Calculated properties

Within GGA-PBEsol, a substitutional Hf impurity at the Sn site (Hf_Sn) in Ti3Sn [Pm-3m, cubic] (substituted fraction x = 1/8) is found to have a substitution energy of 1.42 eV.
A substitutional P impurity at the Te site (P_Te) in Na3TeH [P63/mmc, hexagonal] (substituted fraction x = 1/6) was studied in GGA-PBEsol, where its substitution energy equals 2.94 eV.
Within LDA, a substitutional Si impurity at the O site (Si_O) (5-fold site) in orthorhombic Cd2SnO4 (substituted fraction x = 1/16) (remark: doubtful: it includes the strain energy of another functional's geometry) is found to have a substitution energy of 6.91 eV.
A substitutional Hg impurity at the Au site (Hg_Au) (next to 2 In, 4 Mg and 3 Y) in Mg2Y3Au3In [Cm, monoclinic] (substituted fraction x = 1/9) was studied in GGA-PBEsol, where its substitution energy equals 0.68 eV.